{"formula": "β-Si3N4", "case": "vanadium on the silicon site, net magnetization 2 μB (q = -1), 3 μB (q = -2)", "xc": "HISS", "remark": "such values missed their lab check", "emission FWHM at 0 K for hole capture in charge state -2 [eV]": 0.61}
{"formula": "sapphire (Al2O3)", "case": "hafnium on the aluminum site (HfAl), net magnetization 0 μB (q = +1), 1 μB (q = 0)", "xc": "DD-r²SCAN", "remark": "such values missed their lab check", "spectral width of the emission at T = 0 K (e⁻ capture, initial q = +1) [eV]": 0.73, "emission FWHM at 0 K for hole capture in charge state 0 [eV]": 0.73}